First-principles data

At the HSE06 level, NaLaIn2I6 [R3] (-1.5% uniaxial strain along [0001]) shows a mean transverse normal strain of 0.410 %. At the HSE06 level, hexagonal O₃Y₂ [#164] (-3% strain applied along the [112̄0] axis) shows a mean transverse normal strain of 1.583 %. At the r2SCAN level, TiMoTaC₃ (titanium molybdenum tantalum carbide) [#156] (-1% strain applied along the [0001] axis) shows a mean transverse normal strain of 0.263 %. At the r2SCAN level, the Ca-La-Zn compound CaLa₂Zn₆ [#191] (-1.5% strain applied along the [0001] axis) shows a mean transverse normal strain of 0.360 %.